Task: estimate the r2SCAN meta-GGA result for V4PtZn (P4/mmm).
Answer: calculated E$_{g}$ 0.00 eV

Task: estimate the DFT (PBEsol) result for CuYTe2O8 (P-1) (fixed YCuW2O8 cell).
Answer: mean nearest-neighbor separation 1.894 Å and average distance from the Te site to its 6 nearest neighbors 1.978 Å

Q: What does r2SCAN meta-GGA give for CaYPt$_{2}$ (P4/mmm, #123) (+1.5% [001] uniaxial strain) (remark: without LO-TO splitting)?
A: The highest phonon wavenumber at q = 0 (without LO–TO splitting) is 227 cm⁻¹.

Task: estimate the r2SCAN meta-GGA result for Y3Al2InN6 (C2/m) (on the lattice of Y3Sc2InN6) (remark: without LO-TO splitting).
Answer: highest phonon wavenumber at q = 0 (without LO–TO splitting) 650 cm⁻¹

Q: What does DFT-LDA give for V$_{2}$Cr$_{3}$ (I4/mmm, #139) ((110) biaxial strain, ε = +0.5%)?
A: The density of states within about 0.2 eV of the Fermi energy is 0.622 states/eV per atom, the energy difference ΔE with respect to the unstrained lattice is 0.625 meV per atom and the mean in-plane stress σ$_{∥}$ (positive = tensile) is 1.750 GPa.

Q: What does HSE06 hybrid DFT give for Ru5Pt (P-62m)?
A: The bulk modulus B$_{0}$ is 354 GPa.

Q: What does HSE06 hybrid DFT give for NbVB$_{2}$ (Amm2, #38) (remark: without LO-TO splitting)?
A: The highest phonon wavenumber at q = 0 (without LO–TO splitting) is 724 cm⁻¹.

Q: What does B3PW91 give for PbSiN$_{2}$ (I-42d, #122) (keeping the CaSiN$_{2}$ lattice)?
A: The calculated E$_{g}$ is 1.33 eV.